Simulation summary

crystal; space group; case; functional; remark; result
Cr2GaC (chromium gallium carbide); R3m; (11-20) surface, 7.1-Å-thick slab; r2SCAN; doubtful; "DOS near EF (about ±0.2 eV) 0.503 states/eV per atom; spin polarisation of the electronic states near the Fermi level 38.07 %; highest spin magnetic moment among all atomic sites 2.898 μB"
YPd2Sb; -; (11-20) surface slab, slab thickness of about 11 Å, indexed in the ordered cell, Pd atoms nearest the surface replaced with Ag; BLYP; -; DOS near EF (about ±0.2 eV) 0.478 states/eV per atom
(010)-oriented Ti2WCu4Al surface; P2_1/m; 8.4-Å-thick slab; PBEsol; -; DOS near EF (about ±0.2 eV) 0.713 states/eV per atom
NbW; Cmmm; (010) surface, 6.8 Å film; rMS-RPBEl; -; DOS near EF (about ±0.2 eV) 0.982 states/eV per atom
BaZn2Sb2; P4/nmm; -; PBEsol; doubtful; DOS near EF (about ±0.2 eV) 0.353 states/eV per atom
(10-10)-oriented SrPdIn surface; P-62m; 6.5-Å-thick slab; r2SCAN+D3(BJ)-ATM; doubtful; DOS near EF (about ±0.2 eV) 0.391 states/eV per atom
Au5Cu; -; (100) surface slab, ≈10-Å-thick layer; r2SCAN; doubtful; DOS near EF (about ±0.2 eV) 0.337 states/eV per atom
(110)-oriented Sc2PdAg surface; Fm-3m; 7.0-Å-thick slab; rev-vdW-DF2; -; DOS near EF (about ±0.2 eV) 0.973 states/eV per atom
(10-11)-oriented In6Sn7 surface; R-3m; 10.9-Å-thick slab; r2SCAN; -; DOS near EF (about ±0.2 eV) 0.489 states/eV per atom
Au6CuAl2; Fmmm; -; WC; -; DOS near EF (about ±0.2 eV) 0.286 states/eV per atom
MgSc2Hf; P4/mmm; -; WC; -; "DOS near EF (about ±0.2 eV) 1.099 states/eV per atom; avg. Fermi velocity vF 2.109 10⁵ m/s"
(100)-oriented YZnNiGe2 surface; I-4m2; 8.0-Å-thick slab; PBEsol; -; DOS near EF (about ±0.2 eV) 0.554 states/eV per atom